First-principles data

crystal & space group & theory & remark & net magnetic moment [μB/atom] \\
\hline
orthorhombic Sr$_{2}$Sc$_{2}$O$_{5}$ & Pbam, no. 55 & r²SCAN & - & 0.0 \\
orthorhombic Rh$_{2}$SbTe$_{6}$ & Pnnm, no. 58 & r2SCAN+rVV10 & - & 0.0 \\
CoPd2F6 & P42/mnm & r2SCAN+U & - & 0.0 \\
CaMoO3 & Cmcm & r2SCAN+U & - & 0.0 \\
orthorhombic Fe$_{3}$Co$_{2}$Rh$_{3}$ & Cmmm, no. 65 & r²SCAN & - & 2.0 \\
triclinic CaBi$_{2}$SiO$_{6}$ & P1, no. 1 & r²SCAN & - & 0.0 \\
triclinic Ni$_{7}$Fe$_{22}$O$_{40}$ & P$\bar{1}$, no. 2 & r2SCAN+U & - & 0.5 \\
hexagonal ordered Zr$_{0.75}$Ti$_{0.25}$B$_{2}$ & P6/mmm, no. 191 & r²SCAN & - & 0.0 \\
triclinic Sc$_{3}$O$_{4}$ & P$\bar{1}$, no. 2 & r²SCAN & the magnetic order is undecided & 0.0 \\
MgGa2SiP4 & I-42m & r²SCAN & - & 0.0 \\
rhombohedral Si$_{3}$As$_{2}$Se$_{3}$ & R$\bar{3}$m, no. 166 & r2SCAN+rVV10 & - & 0.0 \\
triclinic Au$_{6}$AlSi & P$\bar{1}$, no. 2 & r²SCAN & - & 0.0 \\
Co2TaGe & I4/mmm & r²SCAN & - & 0.0 \\
Fe4CoNi3 & Im-3m & r²SCAN & - & 2.0 \\
strontium lanthanum scandium nitride (Sr₃LaScN₄) & P1̄, No. 2 & r2SCAN+rVV10 & - & 0.0 \\
triclinic Ca$_{2}$Mg$_{3}$CdNiS$_{7}$ & P1, no. 1 & r²SCAN & - & 0.0 \\
orthorhombic Cd$_{2}$AlAsS$_{2}$ & Imm2, no. 44 & r2SCAN+rVV10 & - & 0.0 \\
orthorhombic ZnRh$_{2}$O$_{5}$ & Imm2, no. 44 & r²SCAN & - & 0.2 \\
Ir2MnGa & P4/mmm & PBEsol & - & 0.0 \\
monoclinic Ba$_{2}$NiAlN$_{3}$ & P2$_{1}$/c, no. 14 & r²SCAN & - & 0.0 \\
orthorhombic ordered W$_{0.5}$Mo$_{0.5}$N$_{2}$ & P2$_{1}$2$_{1}$2$_{1}$, no. 19 & r²SCAN & - & 0.0 \\
monoclinic Y$_{2}$Zn$_{2}$TaN$_{5}$ & C2/m, no. 12 & r²SCAN & - & 0.0 \\
monoclinic PSe$_{2}$ & P2$_{1}$, no. 4 & r2SCAN+rVV10 & - & 0.0 \\
Ti2Ru5B3 & Pnma & r²SCAN & - & 0.0 \\
La2Co4Cu5Ag & Pmmm & r²SCAN & - & 0.0 \\
tetragonal W$_{2}$RuSi$_{3}$ & P4mm, no. 99 & r²SCAN & - & 0.0 \\
orthorhombic Ti$_{2}$O$_{3}$ (titanium(III) oxide) & Pbcn, no. 60 & r2SCAN+U & - & 0.0 \\
monoclinic Zn$_{3}$GaN$_{3}$ & P2/m, no. 10 & r²SCAN & - & 0.0 \\
orthorhombic Cr$_{2}$Si$_{5}$O$_{12}$ & Cmmm, no. 65 & r2SCAN+U & - & 0.0 \\
SrMg3In & P63mc & r²SCAN & - & 0.0 \\
orthorhombic ScBi$_{3}$As$_{4}$ & Pmn2$_{1}$, no. 31 & r2SCAN+rVV10 & - & 0.0 \\
monoclinic NiTiTe$_{4}$ & P2/m, no. 10 & r2SCAN+rVV10 & - & 0.0 \\